Calculated properties

Calculations on Ir1 Mn1 Si2 in C2/m with r2SCAN yield a theoretical band gap of 0.00 eV.